Calculated properties

compound  system  method  remark  shortest Si–O bond length [Å]  longest Si–O bond [Å]  surface–adsorbate Si–O bond length [Å]
dehydrated amorphous SiO2 with strained, exposed Si sites and 1.4 free OH/nm²  surface Si atom (bonded to 4 O, and to O of the adsorbate; 1.5 Å below the adsorbate-free surface's top heavy atom) beside intact adsorbed acetone, surface coverage 0.69 nm⁻²  r²SCAN+rVV10  one small patch, and a learned potential made the glass; the surface is metastable, as it has a lower form; at best metastable, as a reacted form is lower  1.69  1.74  1.82